First-principles data

When an atomically thin sheet of trigonal RhAsI (P3m1) (number of layers: 2) is calculated with DFT (LDA) (remark: doubtful), the work function is 4.67 eV.

We ran DFT (LDA) on Sn substituting for Ti in TiZrCN (R3m) (25% Sn) and found that its density of states within about 0.4 eV of the Fermi level is 0.301 states/eV per atom.

When the (11-20) surface of C2Si (P3m1) (5.9 Å film) is calculated with PW91, the ionization potential is 5.13 eV.

When monoclinic cobalt monogermanide is calculated with DFT-PBE, the formation energy is -0.21 eV/atom.